Task: estimate the PBEsol energies in the five-frequency model result for Zr solute in Cu under −1.5 GPa at T = 244 °C (remark: positive pressure is hydrostatic tension).
Answer: Arrhenius activation energy of the solute diffusivity 1.68 eV